When an In atom (bonded to 5 O; 3.76 Å from the defect) at interstitial H (charge +1; as a hydroxyl; nearest metals In at 2.4 Å, In at 2.4 Å, Ga at 2.4 Å, Zn at 2.6 Å and Zn at 3.2 Å) in non-crystalline In–Ga–Zn oxide with [In]:[Ga]:[Zn] = 3:1:2 is calculated with r2SCAN meta-GGA (remark: not checked against measurements; a learned potential made the glass; without the cell's charged background, about 0.2 eV higher per unit of positive charge; with the core hole its sign may differ), the initial-state In 1s binding-energy shift (relative to its element's mean in the defect-free film) is 0.22 eV and the initial-state In 1s binding-energy shift (relative to the same atom without the defect) is 0.05 eV.
When the Ti-Mg pair (Ti_Hf–Mg_Hf) in HfO2 (Pca21) (charge -1, spin 1/2, about C1 symmetry, nucleus: Hf with 7 O at 2.02 to 2.25 Å, 2.25 Å from the atom with the most spin) is calculated with DD-PBE0 on HSE06 geometries (remark: this charge is never the stable one; the electron may be partly the host's own; the isotropic part lacks core polarization), the isotropic ¹⁷⁷Hf hyperfine coupling a is -15.0 MHz and the axial ¹⁷⁷Hf hyperfine coupling b (A∥ = a + 2b) is 0.29 MHz.
We ran HSE06 hybrid DFT on Bi on Ga's site in β-Ga2O3 (C2/m) (on the Ga site with 6 O neighbours at a mean 2.00 Å, net spin 0 μB at charge +2 and 1 μB at charge +1) (remark: such barriers missed their lab check, and real ones can be far lower) and found that its Marcus capture barrier (electron capture at charge +2) is 0.19 eV.
We ran r²SCAN+rVV10 on the band of the bend of NH bonded to three Al (the higher in wavenumber of 2 such; one mode per cell) at the reacting site before the step O-H* + MoO2Cl2 → O-MoO2Cl* + HCl on AlN(10-10), with one OH on each top Al and one H on each top N (0.9 nm² cell) (remark: not checked against measurements) and found that its infrared intensity (per cell, field normal to the surface) is 0.0 km/mol.
When the Zn monomer at an A step (square microfacet) on Au(111) is calculated with transition-state theory on r²SCAN+rVV10 (remark: this method missed its lab check on barriers; only a scale, as the barrier is under 3 kT), the rate per path of hopping on the terrace (250 °C) is 1.4e+11 s⁻¹ and the rate per path of hopping on the terrace (400 °C) is 2.5e+11 s⁻¹.
When an O atom (bonded to 2 In and 1 Ga; 3.20 Å from the defect) at an O vacancy holding one H (charge -1; as H on metal; the missing O was bonded to 2 In and 1 Ga; nearest metals In at 1.9 Å, In at 2.1 Å, Ga at 2.4 Å, Ga at 3.3 Å and Ga at 3.4 Å) in non-crystalline In–Ga–Zn oxide with [In]:[Ga]:[Zn] = 3:2:1 is calculated with r2SCAN meta-GGA (remark: such values missed their lab check; a learned potential made the glass; it may ionize in a larger cell; metals trap two of the electrons, and in HSE06 such forms are almost never as stable as charge +1), the quadrupole coupling C_Q of ¹⁷O is 5.15 MHz and the field-gradient asymmetry η is 0.28.
When the reaction 1/2 S2(g) → S(surface) on iridium (100) surface, bare before adsorption, with 6.8 × 10¹⁴ S atoms/cm² adsorbed (1.18 nm² cell) is calculated with r²SCAN+rVV10 (remark: this method missed its lab check), the mean reaction energy (from zero up to this coverage) is -3.59 eV and the mean reaction energy (from 3.4 per nm² up to this coverage) is -3.32 eV.
When gaseous Mo2Cl10 (from the crystal with space group P21/c, 4 formula units per primitive cell) is calculated with r²SCAN on an unrelaxed geometry taken from a crystal, the energy of the broken-symmetry S = 0 state relative to the S = 1 state is 0.0 kJ/mol, the energy of the S = 0 state relative to the S = 1 state is 72 kJ/mol, the energy of the S = 2 state relative to the S = 1 state is 170 kJ/mol and the energy of the S = 3 state relative to the S = 1 state is 344 kJ/mol.
When the etch step (*Si)(*SiH)Si(OH)2 + H2O(g) → (*Si)Si(OH)3 + *SiH2 (H2O breaking the Si-Si chain bond; once the site has reacted with 1 H2O) on Si(110) with a single hydrogen atom chemisorbed on each first-layer silicon atom (1.25 nm² cell) is calculated with HSE06-D3(BJ)//r²SCAN+rVV10 (remark: r2SCAN+rVV10 missed its lab check on barriers), the activation barrier (from the adsorbed state) is 1.77 eV, the transition-state energy (relative to the separated reactants) is 1.31 eV and the reverse barrier is 1.50 eV.
We ran ωB97M-V/SMD//B3LYP-D4 on the second intermediate in the aqueous cleavage of the Hf-O bond of Hf(OH)3-OTi(OH)3 (a cluster model of doped or mixed HfO2) by H2O2 (keeping its O-O bond) (3 further explicit waters, etchant at 1 mol/L, a path on which the metal first binds the new group; at this point: with the bond whole and a new group other than water on the metal) and found that its Hf-O Wiberg bond order (bond to the leaving group) is 0.54.
We ran ωB97M-V/SMD//B3LYP-D4 on the aqueous oxidation of the Si-Si bond of Si(SiH3)(OH)2-SiH3 (a cluster model of silicon) by H2O2 (4 further explicit waters, etchant at 1 mol/L, an alternative to the lowest path found, multistep oxidation) (remark: this method missed its lab check) and found that its Gibbs energy barrier at 25 °C (largest rise from the reactants or any minimum reached first) is 104.2 kJ/mol.
When cleavage of hydrogen from surface-bound CH3CCHCCH2, with CH3CCHCCH and H both staying adsorbed, on NiAl(100) terminated by aluminum is calculated with harmonic transition-state theory on rev-vdW-DF2 (remark: this method missed its lab check on barriers), the log10 of the forward rate constant in s⁻¹ (200 °C) is 4.0, the log10 of the forward rate constant in s⁻¹ (300 °C) is 5.7, the log10 of the forward rate constant in s⁻¹ (400 °C) is 6.9 and the log10 of the backward rate constant in s⁻¹ (300 °C, per site at unit coverages) is 4.8.
When interstitial Ti in MgAl2O4 spinel (Fd-3m) is calculated with HSE06 hybrid DFT (remark: a lower state may be missing; this method missed its lab check on levels), the emission width at 300 K (hole capture at charge +2) is 0.85 eV.
When the band of the O-H stretch of OH bonded to Hf (the 2nd highest in wavenumber of 3 such; one mode per cell) at the reacting site before the step Hf-O-H* + AlMe3 → Hf-O-AlMe2* + CH4 (earlier: HfCl4 binds at O-H and loses Cl as HCl, then H2O replaces the grafted group's Cl with OH, releasing HCl (three times)) on (101) surface of α-cristobalite SiO2 with 4.9 Q³ silanols/nm² (1.6 nm² cell) is calculated with r²SCAN+rVV10 (remark: not checked against measurements), the infrared intensity (per cell, field normal to the surface) is 0.3 km/mol.
We ran LAK on r²SCAN geometries on an O atom (bonded to 2 Ga and 1 Zn; 3.87 Å from the defect) at an O vacancy with one H 4.1 Å away (charge -1; as H on metal; the missing O was bonded to 2 Ga and 1 Zn; the metals nearest to the vacant site are Zn at 1.3 Å, Ga at 1.4 Å, Ga at 2.5 Å, Ga at 3.3 Å and Ga at 3.7 Å) in amorphous Ga-Zn mixed oxide with a molar Ga-to-Zn ratio of 2:1 (remark: such values missed their lab check; a learned potential made the glass; metals trap two of the electrons; includes a lasting rearrangement of the glass) and found that its quadrupole coupling C_Q of ¹⁷O is 5.67 MHz.
When the product complex of the gas-phase protolysis Pt(CH2CHCH2)2 + CH3SH → Pt(CH2CHCH2)(CH3S) + CH3CHCH2 (singlet) is calculated with PBE0-D3(BJ)//ωB97X-D3(BJ) (remark: not checked against measurements), the enthalpy at 298 K relative to the separated reactants is -100.2 kJ/mol.
When the O atom (of those within 4 Å) whose 1s level changes most at an O vacancy (charge 0) in non-crystalline In–Ga–Zn oxide with [In]:[Ga]:[Zn] = 1:2:1 is calculated with HSE06 ΔSCF on r²SCAN geometries (remark: not checked against measurements; a learned potential made the glass; some sites include a lasting rearrangement of the glass), the core-level O 1s binding-energy shift (relative to its element's mean in the defect-free film, mean over the 4 sites where it's bonded to 1 In and 2 Ga) is 0.17 eV, the core-level O 1s binding-energy shift (relative to its element's mean in the defect-free film, mean over the 9 sites where it's bonded to 1 In, 1 Ga and 1 Zn) is -0.34 eV and the core-level O 1s binding-energy shift (relative to its element's mean in the defect-free film, mean over the 3 sites where it's bonded to 1 In, 1 Ga and 2 Zn) is -0.17 eV.
When a Cd atom occupying a Zn lattice site (Cd_Zn) in wurtzite ZnO is calculated with DD-RSH-CAM (remark: this charge state isn't settled), the distance from the Cd atom to its nearest neighbour, O (charge +2) is 2.06 Å and the displacement of the Cd atom from the lattice site (charge +2) is 0.59 Å.
We ran HSE06 hybrid DFT on the Li-Li pair (Li_Zn–Li_Zn) in InGaZnO4 (P2/m) (Ga and Zn ordered in rows, charge -1, spin 1/2, about Cs symmetry, nucleus: Ga with 5 O at 1.88 to 2.12 Å, 1.89 Å from the atom with the most spin) and found that its quadrupole coupling eQVzz/h of ⁶⁹Ga is -6.58 MHz, its field-gradient asymmetry η is 0.72, its net spin on the atom (in its Voronoi cell) is -0.011 electrons, its net s spin on the atom (in its PAW sphere) is -0.006 electrons, its net p spin on the atom (in its PAW sphere) is -0.011 electrons and its net d spin on the atom (in its PAW sphere) is 0.001 electrons.
When an ordered monolayer of the carboxylic acid C12H24O2 (R-COOH → RCOO* + ½ H2, R = undecyl) on clean RuAl(110) (3.19 molecules per nm², 2 per cell) is calculated with optB88-vdW on rev-vdW-DF2 geometries (remark: this kind of calculation missed its lab check; r2SCAN+rVV10's magnetism here may be an artefact; such changes were mostly too negative; noisy by about 0.05 eV), the change in work function on coating is -1.13 eV.
When the oxygen vacancy (V_O) close to the interface of indium-terminated InP(001) with Al2O3 (3.5 Å into the amorphous Al2O3 from interface 1, the upper cation-terminated (001) face of InP against Al2O3, at a site bonded to 3 Al) is calculated with HSE06 hybrid DFT (remark: one site in one model; one charge is only metastable; includes a wider rearrangement of the stack; a lower structure may be missing; this method missed its lab check; includes rebonding), the mass-weighted displacement ΔQ between the charge states (+2/+1) is 16.9 amu^½ Å.
We ran HSE06 hybrid DFT on the vacancy-O pair (V_W–O_Se) in 2H-WSe2 (2H polytype, at the measured lattice, charge -3, Cs symmetry, local vibrational mode: the 2nd highest of 4, an asymmetric W-O-W stretch) and found that its harmonic wavenumber is 453 cm-1.
We ran r²SCAN ΔSCF on HSE06 geometries on an O atom (bonded to 4 Hf at 2.11 to 2.33 Å; 6.0 Å into the amorphous HfO2 from the interface) in a stack of all-amorphous HfO2-on-InGa3Zn2O8 stack (remark: atoms' shifts narrowly missed their lab check; one small model of the interface) and found that its core-level O 1s binding-energy shift (relative to the mean line inside the amorphous HfO2) is -0.27 eV.
When a Zn atom (with a share of the trapped electrons; neighbours O at 2.01, 2.02 and 2.05 Å; nearest metal In at 2.70 Å; 1.18 Å from the defect) at an O vacancy (charge 0; the missing O was bonded to 2 In and 1 Zn; nearest metals Zn at 1.2 Å, In at 1.9 Å, In at 2.1 Å, Zn at 3.2 Å and Zn at 3.4 Å) in amorphous In-Zn mixed oxide with a molar In-to-Zn ratio of 1:3 is calculated with LAK ΔSCF on r²SCAN geometries (remark: not checked against measurements; a learned potential made the glass), the core-level Zn 2p binding-energy shift (relative to its element's mean in the defect-free film) is 0.52 eV.